Within HSE, a titanium atom occupying a hafnium lattice site in monoclinic hafnium(IV) oxide in P2_1/c (charge -2, spin 1, about C1 symmetry, nucleus: O with 3 Hf at 2.09 to 2.18 Å and 1 Ti at 2.29 Å, 2.29 Å from the atom with the most spin) is found to have a ¹⁷O Fermi contact term of 1.76 MHz, a ¹⁷O dipolar hyperfine coupling T (A∥ = a_iso + 2T) of 0.47 MHz, an eQV_zz/h at the ¹⁷O nucleus of -0.55 MHz, an electric field gradient asymmetry parameter of 0.84, a site spin magnetisation (Voronoi-cell integration) of 0.029 electrons and a PAW-sphere s spin population of the atom of -0.001 electrons.
Within DD-PBE0 on HSE06 geometries, Au on Si's site next to interstitial F in diamond cubic Si in Fd-3m (charge -1, spin 1/2, about Cs symmetry, nucleus: Si with 4 Si at 2.34 to 2.36 Å, 7.75 Å from the atom with the most spin, mean of 2 alike) (remark: sensitive to the k-mesh) is found to have a site spin magnetisation (Voronoi-cell integration) of 0.018 electrons.
the gas-phase dissociation MoF → Mo + F was studied in r2SCAN-D4//ωB97X-D3(BJ) (remark: not checked against measurements), where its BDE at 0 K equals 4.82 eV.
Within r2SCAN+rVV10, the reaction HfCp(NMe2)3 → C11H22HfN3* + H* (by C-H scission; HfCp(NMe2)3 = (cyclopentadienyl)tris(dimethylamido)hafnium) at a full inhibitor layer of ethanol (bound by EtOH → C2H5O* + ½ H2; 5.7 per nm²) on clean Ru(0001) (lateral cell area: 1.57 nm²) (remark: an unconfirmed saddle; the inhibitors move aside, over an unknown barrier) is found to have a d(C–H) of the reacting pair at the TS of 1.87 Å, a d(H–Ru) of the reacting pair at the TS of 1.75 Å and a d(C–Ru) of the reacting pair at the TS of 2.68 Å.